Calculated properties

Task: estimate the hybrid DFT (HSE06) result for indium-site iridium in bixbyite In2O3 [Ia-3] (charge +1, spin 1/2, on the In site with 6 O at a mean 2.18 Å, about Ci symmetry, nucleus: Ir with 6 O at 2.00 to 2.06 Å, part of the defect and with the most spin) (remark: transition-metal guests' couplings missed their lab check; the orbital term is left out, and may be large; the isotropic part lacks core polarization; in a test radical the isotropic part was over 25% off the all-electron value).
Answer: axial ¹⁹³Ir hyperfine coupling b (A∥ = a + 2b) -23.7 MHz

Task: estimate the DFT (r2SCAN) result for an O atom (bonded to 2 Ga and 1 Zn; 3.50 Å from the defect) at interstitial H (charge -1; as a hydroxyl; nearest metals Ga at 2.5 Å, In at 2.7 Å, Ga at 2.9 Å, In at 2.9 Å and Ga at 3.1 Å) in amorphous oxide with a metal composition of In:Ga:Zn = 2:3:1 (remark: not checked against measurements; a learned potential made the glass; metals trap two of the electrons, and in HSE06 such forms are almost never as stable as charge +1; without the cell's charged background, about 0.2 eV higher per unit of positive charge; with the core hole its sign may differ).
Answer: initial-state O 1s binding-energy shift (relative to its element's mean in the defect-free film) -0.04 eV and initial-state O 1s binding-energy shift (relative to the same atom without the defect) -0.04 eV

Q: What does DFT (r2SCAN) give for silver diffusion by exchange with a vacancy in cubic RuSi [Pm-3m] (on Si's site, paired with a vacancy of Si)?
A: The Bader charge of Ag (in the lowest state) is 0.00 e, the magnetic moment of Ag (in the lowest state) is 0 μB, the relaxation volume (in the lowest state) is -0.6 Å³, the shortest Ag-Ru distance (in the lowest state) is 2.62 Å and the shortest Ag-Si distance (in the lowest state) is 2.88 Å.

Q: What does DFT (r2SCAN) give for a Hf atom (bonded to 4 O at 1.96 to 2.47 Å, 1 Cl at 2.95 Å, 1 Al at 2.99 Å and 1 Ti at 3.24 Å; bonded to the added Cl; 2.6 Å into the monoclinic HfO2(001) from the electrode's outer plane) at Cl on O's site (2.2 Å into the monoclinic HfO2(001) from the electrode's outer plane) in a stack of Ti3AlC(001)/monoclinic HfO2(001)/Ti3AlC(001) (remark: one small model of the interface; the stack's own moments are left out)?
A: The Bader charge of Hf (ground state) is 2.00 e and the gain of electrons on the atom with a core hole (in the bands within about 1 eV of the Fermi level) is 0.72.